{"formula": "InGaPAs", "sg": "P3m1", "case": "neutral As-on-In antisite, 36-atom cell", "xc": "DFT-LDA", "remark": "doubtful", "total magnetization of the cell [Bohr magnetons]": 0.242, "maximum atom-resolved spin moment [Bohr magnetons]": 0.075}
{"formula": "Na3OCl", "sg": "Pm-3m", "case": "S substituting for Cl, 1 in 8", "xc": "GGA-PBE", "total magnetization of the cell [Bohr magnetons]": 1, "maximum atom-resolved spin moment [Bohr magnetons]": 0.237}
{"formula": "Cs2TiF6", "sg": "P-3m1", "case": "O-on-F substitution, with 5.56% oxygen", "xc": "GGA-PBEsol", "total magnetization of the cell [Bohr magnetons]": 1, "maximum atom-resolved spin moment [Bohr magnetons]": 0.750}
{"formula": "Mg3ZnO4", "sg": "Pm-3m", "case": "neutral Zn-site vacancy, 32-atom host supercell", "xc": "GGA-PBE", "remark": "doubtful", "total magnetization of the cell [Bohr magnetons]": 1.977}
{"formula": "WMoSeTe3", "sg": "P3m1", "case": "neutral Li at an interstitial site, 24-atom host supercell", "xc": "rev-vdW-DF2", "remark": "doubtful", "total magnetization of the cell [Bohr magnetons]": 0.252, "maximum atom-resolved spin moment [Bohr magnetons]": 0.077}
{"formula": "Na3Cl2I", "sg": "P-3m1", "case": "neutral H interstitial, under +2.4% of biaxial strain in the (0001) plane (on the ordered crystal's own axes), 24-atom cell", "xc": "GGA-PBEsol", "total magnetization of the cell [Bohr magnetons]": 1, "maximum atom-resolved spin moment [Bohr magnetons]": 0.462}
{"formula": "LiInSnO4", "sg": "Pmc21", "case": "neutral In-site vacancy, 28-atom host supercell", "xc": "DFT-LDA", "total magnetization of the cell [Bohr magnetons]": 3, "maximum atom-resolved spin moment [Bohr magnetons]": 0.634}
{"formula": "Mg3Zn4O7", "sg": "R3m", "case": "neutral Mg-site vacancy (site 2 of 3), 42-atom host supercell", "xc": "r2SCAN+D4", "remark": "doubtful: the moment doesn't fit the electron count, so bands are partly filled on this k-mesh", "total magnetization of the cell [Bohr magnetons]": 1.845, "maximum atom-resolved spin moment [Bohr magnetons]": 0.397}